Computed values

| compound | system | theory | remark | transition level above valence band of amorphous Al2O3 (+1/-1) [eV] | transition level below conduction band of amorphous Al2O3 (+1/-1) [eV] | transition level above valence band of amorphous SiO2 (+1/-1) [eV] | transition level below conduction band of amorphous SiO2 (+1/-1) [eV] |
|---|---|---|---|---|---|---|---|
| H interstitial near the amorphous Al2O3/amorphous SiO2 interface | site in a-SiO2 at 1.5 Å from interface no. 2, bound to 1 O in the +1 state and to 1 Al in the -1 state | HSE06 hybrid DFT | one site in one model; its depth differs with its charge; this method missed its lab check | 3.77 | 1.66 | 4.26 | 3.21 |